Simulation summary

Formula & Case & Theory & Remark & Result \\
\hline
wz-CdSe (P6_3mc) with 1.39% Cl substitution on the Se sublattice, 2.4×10²⁰ cm⁻³ & neutral dopants in a periodic supercell, lattice constants fixed at the undoped r2SCAN+rVV10 values, without SOC & TASK on r²SCAN geometries & not checked against measurements & folding-corrected band slope dE/dk at the Fermi surface relative to the undoped band's 0.99; fraction of spectral weight remaining in the unfolded band at the Fermi surface (FS) 98 %; proportion of the band's wavefunction weight on Cl sites at E = EF 0.6 %; band weight on replaced host atom (undoped, at FS) 0.6 % \\
m-HfO₂ & Si(Hf)–S(O) pair, charge +1, spin 1/2, on the O site with 4 Hf at a mean 2.20 Å, about C1 symmetry, nucleus: O with 3 Hf at 2.12 to 2.19 Å and 1 S at 2.35 Å, 2.35 Å from the atom with the most spin & r²SCAN on HSE06 geometries & this charge is never the stable one; in a test radical the isotropic part was over 25% off the all-electron value & isotropic ¹⁷O hyperfine constant A_iso -95.2 MHz; ¹⁷O anisotropic HFCC A_aniso (A∥ = A_iso + 2A_aniso) -57.0 MHz \\
hydroxylated α-Al2O3(0001), with 15.3 bridging OH per nm² & surface O atom (bonded to H and 2 Al, and to Al of the adsorbate; donating 2 H bonds to O; level with the adsorbate-free surface's top heavy atom; one of 2 alike) beside the adsorbed product of the step O-AlMe(OiPr)* + O3 → O-Al(OiPr)(OOOMe)* (earlier: AlMe2(OiPr) monomer binds at O-H and loses Me as CH4), coverage 0.73 per nm² & HSE06 ΔSCF on r²SCAN+rVV10 geometries & its lab check passed, but had no case like this; the product may have lower forms & O 1s core ionization energy (relative to the vacuum level of the surface with no adsorbate, calibrated using one experimental peak) 536.00 eV; O 1s BE shift from the substrate signal 1.84 eV \\
clean (100) surface of germanium with p(2×2) ordering of buckled dimers & N atom (bonded to 2 C and Sn; one of 2 alike) of intact adsorbed Sn(NMe2)4, at a coverage of 0.78/nm² & r²SCAN+rVV10 & at best metastable, as a reacted form is lower & length of the shortest nitrogen–carbon bond 1.45 Å; largest bond length d(N–C) 1.46 Å; interatomic distance between bonded N and Sn atoms 2.04 Å; vertical distance above the highest heavy atom of the adsorbate-free surface 3.1 Å \\
α-cristobalite SiO₂(101) surface with 4.9 single silanol groups per nm² & band of the O-H stretch of hydrogen-bonded OH bonded to Si (2 modes per cell) at the reacting site before the step Hf-O-H* + InMe3 → Hf-O-InMe2* + CH4 (earlier: HfCl4 binds at O-H and loses Cl as HCl, then H2O replaces the grafted group's Cl with OH, releasing HCl (three times)), in-plane cell area of 1.6 nm² & r²SCAN+rVV10 & such values missed their lab check in r2SCAN+rVV10 & lower end of the band's harmonic frequency range 3331 1/cm; upper end of the band's harmonic frequency range 3359 1/cm; band position in the harmonic approximation with the electric vector perpendicular to the surface 3355 1/cm; infrared absorption wavenumber (harmonic approx., in-plane field) 3336 1/cm \\
short-circuited W(110)/HfO₂(001)/W(110) capacitor with a polar Pca2_1 film & 8 cation planes thick, bcc W strained to fit the film, abrupt single-domain model, polarization counted from cubic fluorite, with 1/2 H added for each outermost cation at its top interface, at the top electrode & PBEsol with a finer k-mesh on r²SCAN+rVV10 geometries & the same calculation in r2SCAN+rVV10 missed its lab check; includes any change in the interface's bonding & ΔφBn on switching P from pointing toward the electrode to pointing away from it -0.19 eV \\
monoclinic ZrO₂ & Sc(Zr)–F(O) pair, q = +1, S = 1/2, 3-fold coordinated O site with a mean Zr–O distance of 2.09 Å, approximate C1 symmetry & DFT-HSE06 & - & summed spin population Σρ(F) 0.01 electrons; summed spin population Σρ(O) 1.03 electrons; summed spin population Σρ(Sc) -0.01 electrons; summed spin population Σρ(Zr) -0.03 electrons \\
amorphous indium gallium zinc oxide with an atomic ratio of In:Ga:Zn = 3:1:1 & O atom (bonded to 2 In and 1 Ga; to 3 In and 1 Ga without the defect; 3.71 Å from the defect) at interstitial H (charge -1; as a hydroxyl; nearest metals Ga at 2.4 Å, Zn at 2.5 Å, In at 2.6 Å, In at 2.8 Å and In at 2.9 Å) & HSE06 on r²SCAN geometries & such values missed their lab check; a learned potential made the glass; it may ionize in a larger cell; metals trap two of the electrons, and in HSE06 such forms are almost never as stable as charge +1; includes a lasting rearrangement of the glass & ¹⁷O quadrupolar coupling constant C_Q 3.06 MHz \\
solid Cr(C5H5)(allyl)(CO)2 & molecular crystal, P21/c, Z = 8 (primitive cell), ordered model of the disordered structure & rev-vdW-DF2 & this method missed its lab check on differences between like compounds; this functional's sublimation energies depend on the pseudopotentials & static sublimation energy without vibrational contributions 94.6 kJ mol⁻¹; solid-to-gas enthalpy change at 298 K 88.7 kJ mol⁻¹; E_coh (relative to isolated molecules at the in-crystal geometry) 96.8 kJ mol⁻¹; molecular relaxation energy (gas-phase minimum minus isolated molecule at its crystal geometry) -2.2 kJ mol⁻¹ \\
a-Ga-Zn-O (cation ratio Ga:Zn = 1:5) & Zn atom (bonded to 4 O; 2.86 Å from the defect) at interstitial H (charge -1; as H on metal; nearest metals Zn at 1.8 Å, Zn at 1.8 Å, Zn at 2.6 Å, Zn at 2.8 Å and Zn at 2.8 Å) & HSE06 on r²SCAN geometries & such values missed their lab check; a learned potential made the glass; usually not the lowest form at this charge & ⁶⁷Zn quadrupole coupling C_Q (eQV_zz/h) -17.7 MHz \\
F-43m phase of AlAs with Si-for-Al substitution at 6.25% of the Al positions (doping level 1.4×10²¹ cm⁻³) & neutral dopants in a periodic supercell, undoped r2SCAN lattice parameters, without SOC & DFT-r2SCAN & the same calculation in HSE06 missed its lab check; the Fermi level is uncertain & Fermi level with the valence band maximum set to zero 2.176 eV \\
Sn diffusion along the (11-22)[1-100] symmetric tilt grain boundary in hcp Ru & - & DFT-PBEsol & the same calculation in r2SCAN missed its lab check & migration energy of the Sn–vacancy pair on Ru sites along [11̄00] 2.37 eV; migration energy of the Sn–vacancy pair on Ru sites along [112̄3̄] 1.91 eV \\
cubic diamond (Fd-3m) with 1.56% substitution of C by Ge (dopant density 2.8×10²¹ cm⁻³) & neutral dopants in a periodic supercell, undoped r2SCAN lattice parameters, without SOC & LAK on r²SCAN geometries & not checked against measurements & impurity scattering potential for electrons (rms matrix element times cell volume) at q = 0.88 Å⁻¹ and 0.00 eV from the conduction band edge 17 eV Å³ \\
Cu interstitial at the (112̄1) twin boundary in WC-type TaN & preferred interstitial site, areal solute density 1/0.66 nm⁻² & DFT-r2SCAN & not checked against measurements & segregation energy, E_seg, with the solute at an interstitial site in bulk TaN as reference (negative for attraction) -3.64 eV \\
one H atom on free-standing graphene with a divacancy rebuilt as three pentagons and three heptagons & - & HSE06-D3(BJ) on r²SCAN+rVV10 geometries & barely checked against measurements & BE at the most stable site (vs. gas-phase atom, positive if bound) 2.76 eV; adsorption energy vs ½ H₂ at the lowest-energy site -0.51 eV; energy relative to an adatom on the pristine sheet, at its deepest site -1.99 eV \\
amorphous indium gallium zinc oxide with an atomic ratio of In:Ga:Zn = 1:3:2 & Ga atom (with a share of the trapped electrons; neighbours O at 1.89, 1.89 and 1.91 Å; nearest metal Ga at 2.38 Å; 1.74 Å from the defect) at an O vacancy holding one H (charge -1; as H on metal; the missing O was bonded to 2 Ga and 1 Zn; nearest metals Ga at 1.5 Å, Ga at 1.7 Å, Zn at 2.3 Å, Ga at 3.2 Å and Ga at 3.3 Å) & HSE06 on r²SCAN geometries & such values missed their lab check; a learned potential made the glass; metals trap two of the electrons, and in HSE06 such forms are almost never as stable as charge +1 & ⁷¹Ga QCC (C_Q) -25.5 MHz; asymmetry parameter of the nuclear quadrupole interaction 0.22 \\